DFT results

## gas-phase dissociation AlMe2(OH) → AlMe2 + OH
ωB97M-V//ωB97X-D3(BJ) results
remark: not checked against measurements
dissociation energy at 0 K: 5.68 eV